{"compound": "HgAl₂SiSb₄", "space_group": "I4̄", "method": "PBEsol-1/2", "offset of the smallest direct gap above the band gap calculated with PBEsol-1/2 [eV]": 0.00}